## Ca3Cu2Sn4 (space group C2/m)
r²SCAN results
modulus of rigidity: 26.9 GPa
Young's modulus: 69.0 GPa
Poisson coefficient: 0.28
mass density: 5.45 g/cc
bulk modulus: 52.6 GPa
elastic anisotropy (universal index): 1.4